First-principles data

MgHf2Zr in P4mm by DFT-PBEsol -> resistivity times mean free path, ρλ (mean over directions) 12.26 10⁻¹⁶ Ω m², resistivity times mean free path, ρλ (in the basal plane) 10.98 10⁻¹⁶ Ω m², resistivity times mean free path, ρλ (along c) 15.96 10⁻¹⁶ Ω m², Poisson's ratio (Hill average) 0.281, longitudinal speed of sound in a polycrystal 3.871 km/s, transverse speed of sound in a polycrystal 2.135 km/s
CuTl3Sb2Te2 in P-4m2, at the lattice parameters of CuIn3Sb2Te2 by DFT-PBEsol (remark: without LO-TO splitting) -> top optical phonon 183 cm⁻¹